Computed values

We ran r2SCAN meta-GGA on the Mn-Ir-Al compound MnIr2Al3 [P-3m1, No. 164] and found that its magnetization M is 0.00 Bohr magnetons per atom.
When the Ti-V-Pt compound TiV2Pt [P42/mmc, No. 131] is calculated with r2SCAN meta-GGA, the magnetization M is 0.00 Bohr magnetons per atom.
We ran r2SCAN+rVV10 on zirconium nickel tin half-Heusler and found that its magnetization M is 0.00 Bohr magnetons per atom.
When the zinc beryllium sulfide ZnBe13S15 [Cm, No. 8] is calculated with r2SCAN meta-GGA, the magnetization M is 0.00 Bohr magnetons per atom.
When Bi2HfO4S [P21/c, No. 14] is calculated with r2SCAN+rVV10, the magnetization M is 0.00 Bohr magnetons per atom.
When RaThAuHgPb2 [P3m1, No. 156] is calculated with r2SCAN meta-GGA, the magnetization M is 0.00 Bohr magnetons per atom.
When the indium gallium aluminum selenide In2GaAlSe4 [P3m1, No. 156] is calculated with r2SCAN meta-GGA, the magnetization M is 0.00 Bohr magnetons per atom.
We ran r2SCAN meta-GGA on the sodium calcium niobium nitride NaCa2Nb3N6 [C2/m, No. 12] and found that its magnetization M is 0.00 Bohr magnetons per atom.
When LiYVWO6 [R3, No. 146] is calculated with r2SCAN+U, the magnetization M is 0.00 Bohr magnetons per atom.
We ran r2SCAN meta-GGA on the Ba-Sr-Sn compound BaSrSn [F-43m, No. 216] and found that its magnetization M is 0.00 Bohr magnetons per atom.
We ran r2SCAN+rVV10 on the indium tungsten oxide InW2O6 [Fm-3m, No. 225] (remark: the magnetic order is undecided) and found that its magnetization M is 0.03 Bohr magnetons per atom.
We ran r2SCAN meta-GGA on the tantalum iron antimonide Ta7Fe9Sb8 [P-42m, No. 111] and found that its magnetization M is 0.12 Bohr magnetons per atom.
When the Nb-V-Be-Zn compound Nb4VBeZn2 [I4/mcm, No. 140] is calculated with r2SCAN meta-GGA, the magnetization M is 0.00 Bohr magnetons per atom.
We ran r2SCAN meta-GGA on α-Ta2C [P-3m1] and found that its magnetization M is 0.00 Bohr magnetons per atom.
We ran r2SCAN meta-GGA on the Re-Rh-Be-Al compound ReRh3Be16Al4 [P-43m, No. 215] and found that its magnetization M is 0.00 Bohr magnetons per atom.
We ran DFT (PBEsol) on the Li-Ni-Ir-Zn compound Li3NiIr5Zn [Cm, No. 8] and found that its magnetization M is 0.00 Bohr magnetons per atom.